Computed values

1. LiI·H2O (Pmma): r2SCAN+D4 theoretical density 3.30 g/cm^3, energy relative to competing phases -3 meV/atom; vs lab value: LiI(H2O) (phase not stated): density 3.13 g/cm³